Cs3Au3As2 (#166) by r2SCAN+rVV10 => Au-site V_zz -51.6 ×10²¹ V/m², electric field gradient asymmetry η at the gold nucleus 0.12, absolute value of the nuclear quadrupole coupling constant of gold 682 MHz, highest zero-field quadrupole resonance frequency of the Au nuclei 342 MHz
Fe6RhPt (P4/mmm) by r2SCAN => Pt-site V_zz 11.9 ×10²¹ V/m², electric field gradient asymmetry η at the platinum nucleus 0.00
Mg3Pt2Ge3 (#63) by r2SCAN => Pt-site V_zz 16.6 ×10²¹ V/m², electric field gradient asymmetry η at the platinum nucleus 0.53
CaPtAu (Imma) by r2SCAN => Pt-site V_zz -26.9 ×10²¹ V/m², electric field gradient asymmetry η at the platinum nucleus 0.08
Ca2Au6Sn (#164) by r2SCAN => Au-site V_zz -9.27 ×10²¹ V/m², electric field gradient asymmetry η at the gold nucleus 0.10
AuGe2 (#58) by r2SCAN => Au-site V_zz 20.4 ×10²¹ V/m², electric field gradient asymmetry η at the gold nucleus 0.56, absolute value of the nuclear quadrupole coupling constant of gold 269 MHz, highest zero-field quadrupole resonance frequency of the Au nuclei 142 MHz
AuCrGeS3 (Cmcm) by r2SCAN => Au-site V_zz -41.1 ×10²¹ V/m², electric field gradient asymmetry η at the gold nucleus 0.03, absolute value of the nuclear quadrupole coupling constant of gold 544 MHz, highest zero-field quadrupole resonance frequency of the Au nuclei 272 MHz
Sr2CaPt (Cmcm) by r2SCAN+rVV10 => Pt-site V_zz 8.60 ×10²¹ V/m², electric field gradient asymmetry η at the platinum nucleus 0.94
HfRuPtGa (#119) by r2SCAN => Hf-site V_zz -4.19 ×10²¹ V/m², absolute value of the nuclear quadrupole coupling constant of hafnium 342 MHz, highest zero-field quadrupole resonance frequency of the Hf nuclei 73.2 MHz
Y2AuAl2 (#12) by r2SCAN => Au-site V_zz 18.2 ×10²¹ V/m², electric field gradient asymmetry η at the gold nucleus 0.10, absolute value of the nuclear quadrupole coupling constant of gold 241 MHz, highest zero-field quadrupole resonance frequency of the Au nuclei 121 MHz
Ba6IrO2 (#15) by r2SCAN+rVV10 => Ir-site V_zz 9.42 ×10²¹ V/m², electric field gradient asymmetry η at the iridium nucleus 0.64, absolute value of the nuclear quadrupole coupling constant of iridium 186 MHz, highest zero-field quadrupole resonance frequency of the Ir nuclei 99.1 MHz
CaYAuSi3 (#69) by r2SCAN => Au-site V_zz 25.8 ×10²¹ V/m², electric field gradient asymmetry η at the gold nucleus 0.02, absolute value of the nuclear quadrupole coupling constant of gold 341 MHz, highest zero-field quadrupole resonance frequency of the Au nuclei 170 MHz
La5Zn2Te (I4/mcm) by r2SCAN => Zn-site V_zz -4.09 ×10²¹ V/m², electric field gradient asymmetry η at the zinc nucleus 0.37, absolute value of the nuclear quadrupole coupling constant of zinc 12.1 MHz, highest zero-field quadrupole resonance frequency of the Zn nuclei 3.53 MHz, Te-site V_zz -12.7 ×10²¹ V/m², electric field gradient asymmetry η at the tellurium nucleus 0.00
Fe2IrPt9 (#123) by r2SCAN => Ir-site V_zz 4.87 ×10²¹ V/m², electric field gradient asymmetry η at the iridium nucleus 0.01, absolute value of the nuclear quadrupole coupling constant of iridium 96.0 MHz, highest zero-field quadrupole resonance frequency of the Ir nuclei 48.0 MHz
CoPd2Pt (#123) by r2SCAN => Pt-site V_zz 0.25 ×10²¹ V/m², electric field gradient asymmetry η at the platinum nucleus 0.00
SrLaIr (P21/m) by r2SCAN => Ir-site V_zz -4.24 ×10²¹ V/m², electric field gradient asymmetry η at the iridium nucleus 0.29, absolute value of the nuclear quadrupole coupling constant of iridium 83.7 MHz, highest zero-field quadrupole resonance frequency of the Ir nuclei 42.4 MHz